amorphous InGaZnO4 cooled from the melt at 270 K/ps, O atom (bonded to 1 In, 1 Ga and 2 Zn at 1.85 to 2.45 Å), quenched structure 3, no defects by r²SCAN with semicore states (remark: such values missed their lab check; a learned potential made the glass) → ¹⁷O C_Q 2.48 MHz